Computed values

With r²SCAN+rVV10, we obtain for an S atom (bonded to 2 Ni and 2 Al of the surface) of reacted SF4 (split into S (on Al and Ni), 2 × F (on Al and Ni) and 2 × F (on Al)) on bare NiAl(110) (coverage 1.08 per nm²) (remark: other products may be lower) a bond length S-Ni (to the surface) of 2.29 Å, a shortest bond length S-Al (to the surface) of 2.31 Å, a longest bond length S-Al (to the surface) of 2.42 Å and a height above the adsorbate-free surface's top heavy atom of 1.4 Å.